Simulation summary

Compound & Space group & Method & Result \\
\hline
Na2CuTaSe4 & P-42m & r²SCAN & bulk modulus 12 GPa \\
MgZrS$_{3}$O$_{12}$ & R$\bar{3}$, no. 148 & r2SCAN+rVV10 & net moment 0.0 μB/atom \\
In$_{5}$CoY & P4/mmm, no. 123 & r²SCAN & energy of formation -0.3 eV/atom \\
(001) PtV$_{23}$Sc$_{4}$Ge$_{24}$ surface & C2, no. 5 & r²SCAN & surface energy 1.7 J/m2 \\